Calculated properties

r2SCAN+rVV10 gives a free-standing (010) film of 6 cation layers cut from polar orthorhombic (Pca21) ZrO2 (polar axis c, with 2 H2O taken up on each face per 27 Å² cell) (remark: this method missed its lab check) a specific surface energy (mean of both faces, relative to the crystal and free H2O at 0 K) of -0.1 J/m2 and an average adsorption energy E$_{ads}$ per H$_{2}$O molecule, referenced to the clean slab (negative if favourable) of -1.856 eV.
PBEsol on r2SCAN+rVV10 geometries predicts that a free-standing (010) slab of monoclinic (P21/c) HfO$_{2}$ with 8 cation layers (pristine surface) (remark: not checked against measurements) has a specific surface energy (mean of both faces) of 1.5 J/m2, an E$_{rel}$ (reference: bulk monoclinic P21/c) of 307.8 meV per cation and an absolute vacuum-level difference between the two surfaces of 0.00 eV.
r2SCAN on r2SCAN+rVV10 geometries predicts that a free-standing (111) slab of monoclinic (P21/c) Hf$_{0.5}$Zr$_{0.5}$O$_{2}$ with 8 cation layers (Hf/Zr/Hf/Zr plane sequence, bare faces) (remark: not checked against measurements) has a specific surface energy (mean of both faces) of 1.4 J/m2, an E$_{rel}$ (reference: bulk monoclinic P21/c) of 269.2 meV per cation and an absolute vacuum-level difference between the two surfaces of 0.02 eV.